Simulation summary

With PBEsol, we obtain for a (10-10) thin film of Mg2Eu (film thickness ~11 Å) a magnetic moment per atom of 2.5 μ_B/atom.

With r2SCAN, we obtain for orthorhombic MnCu5Ge2 in Amm2, #38 (remark: not the ground state) a magnetic moment per atom of 0.5 μ_B/atom.